Q: What does our DFT code (PBEsol) give for Si: silicon with 1 As and 2 C added, and 2 Si removed, structure 578a2c?
A: The ΔE vs. initial structure is -0.04 eV.

Q: What does VASP (PBEsol) give for Al-doped Ge (10^20 cm⁻³) grown at 850 °C?
A: The log₁₀ of the free-hole density nh in cm⁻³ is 20.00, the acceptor ionization energy is 0.00692 eV and the thermodynamic supersaturation is -0.521 eV.